{"formula": "the reaction SiF* + H* → HF* + Si* on Ir(100)", "xc": "optB88-vdW//rev-vdW-DF2", "remark": "not checked against measurements", "reaction energy relative to isolated adsorbed species, without coadsorbate interactions [eV]": 2.15}